1. PdPtScZn in I4̄m2: DFT (r2SCAN) density of states within about 0.2 eV of the Fermi energy 0.345 states/eV per atom, average vF 6.270 10⁵ m/s
2. (101̄1)-oriented Ir₂PdY₄ surface in R3̄m, 4.1 Å thick: optB88-vdW density of states within about 0.2 eV of the Fermi energy 0.731 states/eV per atom